DFT results

monoclinic F2 Mn1 S6 (C2/m, #12), 2D slab, 2 ML
functional: rVV10
remark: not the ground state
calculated band gap: 0.8 eV

trigonal Pd2 Se6 Te1(11-20) surface (P-31m, #162), film thickness 13.4 Å
functional: r2SCAN+D3(BJ)-ATM
remark: doubtful: it includes the strain energy of another functional's geometry
surface energy: 0.4 J/m²

orthorhombic zirconium titanium nitride ZrTiN (Pmmn, #59)
functional: PBEsol
E_form: -1.4 eV per atom

rhombohedral titanium nickel silicide TiNi3Si8 (R-3m, #166), Co replacing Ni (Co_{Ni}) (site 2 of 2), 1 out of 12
functional: PBEsol
N(E) within ~0.4 eV of E_F: 0.373 states/eV per atom

tetragonal Au1 Ba2 F2 Te2 (P-4m2, #115), neutral F vacancy defect (Vac_{F}) (site 2 of 2), 28-atom supercell, referenced to the pure elements
functional: r2SCAN
ΔE_f: 4.9 eV

orthorhombic titanium molybdenum selenide TiMo3Se8 (Pmm2, #25)
functional: rMS-RPBEl
N(E) within ~0.4 eV of E_F: 0.343 states/eV per atom

Sn2PtSe6 (P-31m), sheet, 2 layers
functional: HSE06
calculated band gap: 1.9 eV

monoclinic Pd-Au-Cu compound Pd3AuCu (C2/c, #15)
functional: r2SCAN
N(E) within ~0.2 eV of E_F: 0.959 states/eV per atom

tetragonal europium cobalt phosphide EuCo2P2 (I4/mmm, #139), Ru replacing Co (Ru_{Co}), 1 out of 10
functional: BEEF-vdW
N(E) within ~0.4 eV of E_F: 1.305 states/eV per atom
spin polarization near E_F: 60.82 %
total magnetization of the cell: 39.17 Bohr magnetons
largest atomic spin magnetic moment: 6.470 Bohr magnetons

tetragonal Ba-Sr-Mg compound Ba5Sr4Mg(101) surface (P4/mmm, #123), film thickness 12.9 Å
functional: r2SCAN+SOC
electron work function: 2.4 eV

tetragonal strontium magnesium palladium silicide SrMgPdSi2 (I-4m2, #119), neutral antisite Pd on the Mg sublattice (Pd_{Mg}), 25-atom simulation cell
functional: PBEsol
N(E) within ~0.4 eV of E_F: 0.408 states/eV per atom

CsScS2 (R3m), P substituting for S (site 2 of 2), 1 in 14
functional: PBEsol
total magnetization of the cell: 0.997 Bohr magnetons
largest atomic spin magnetic moment: 0.376 Bohr magnetons

triclinic C8 Hf2 Nb2 Ta3 Ti1 (P1, #1)
functional: r2SCAN
volume per atom: 11 A^3/atom

cubic Ni2B (dinickel boride) (Fm-3m, #225), neutral antisite Ni on the B sublattice (Ni_{B}), 24-atom simulation cell
functional: MS-PBEl
N(E) within ~0.4 eV of E_F: 0.555 states/eV per atom

Co2Ni3Pt5Cu6 (P1)
functional: HSE06
N(E) within ~0.4 eV of E_F: 0.303 states/eV per atom
spin polarization near E_F: -14.58 %
largest atomic spin magnetic moment: 2.311 Bohr magnetons

tetragonal Co-Pt-Cu compound CoPt2Cu(100) surface (I4/mmm, #139), film thickness 3.8 Å
functional: r2SCAN
surface energy: 2.0 J/m²